First-principles data

At the DFT-PBEsol level, the tungsten adatom on the silicon-terminated (101) face of WSi2 in the C11b structure (without reconstruction, thermodynamically most stable termination) (remark: the same calculation in r2SCAN missed its lab check on pure metals' adatoms; this ideal face wouldn't be stable in equilibrium; may not be converged with the cell's size) shows a diffusion activation energy parallel to [010], including the defect formation energy, for the stoichiometric crystal at 300 °C of 3.16 eV.
At the RPBE level, Si_{i} in MoSi2 (molybdenum disilicide) (space group I4/mmm) (remark: the same calculation in r2SCAN missed its lab check on diffusion in compounds; may not be converged with the cell's size) shows an activation energy for diffusion in the basal plane (formation + migration), stoichiometric crystal at 300 °C of 5.20 eV.